Computed values

HSE06 ΔSCF on r²SCAN+rVV10 geometries predicts that an S atom (in F4S, which has no bond to the surface; bonded to 4 F) of reacted SF6 (split into F4S (with no bond to the surface) and 2 × F (on Si)) on Si0.5Ge0.5(100) with all dimers as OH–Si–Ge–H, alternating in orientation along the row (at a coverage of 0.82/nm²) (remark: not checked against measurements; one random arrangement of the alloy; other products may be lower; less sure, as electrons probably drifted into a level that the hole pulls down; a charge-transfer final state, so the main line may lie higher) has an EB(S 2p3/2) − EB(S 2p3/2 of S bonded to 6 F in gas-phase SF6) of -6.20 eV.
PBEsol ΔSCF on r²SCAN+rVV10 geometries gives an S atom (bonded to H and C, and to Hf of the surface; donating an H bond to O) of intact adsorbed MeSH on HfO2(-111) (monoclinic, clean surface) (at a coverage of 0.76/nm²) (remark: not checked against measurements; at best metastable, as a reacted form is lower) a core-level S 2p3/2 binding-energy shift (relative to S bonded to H and C in gaseous MeSH) of -0.85 eV.
PBEsol ΔSCF on r²SCAN+rVV10 geometries predicts that an S atom (bonded to C, and to Si and Ti of the surface) of intact adsorbed COS on pristine (001) facet of C54-type TiSi2 (at a coverage of 0.64/nm²) (remark: not checked against measurements; the thin slab distorts; the surface is metastable, as it has a lower form; partly dissociated, with a bond stretched by over 18%) has a S 2p3/2 binding energy shift relative to S bonded to C in gas-phase COS (work function of the adsorbate-free surface added) of -4.53 eV.
PBEsol ΔSCF on r²SCAN+rVV10 geometries predicts that an S atom (in SH; bonded to H, and to Si of the surface) of reacted atomic S (turned into SH (with H from the slab, on Si)) on H-capped Si(111) with H bonded 1:1 to the top-layer Si atoms (at a coverage of 0.87/nm²) (remark: not checked against measurements; other products may be lower) has an EB(S 2p3/2) − EB(S 2p3/2 of S bonded to 2 H in gas-phase H2S) of -2.98 eV.
PBEsol ΔSCF on r²SCAN+rVV10 geometries gives an S atom (bonded to 3 Co of the surface) of reacted COS (split into CO (on Co) and S (on Co)) on bare Co(0001) (coverage 1.19 per nm²) (remark: not checked against measurements; other products may be lower) a S 2p3/2 binding energy shift relative to S bonded to C in gas-phase COS (work function of the adsorbate-free surface added) of -4.46 eV.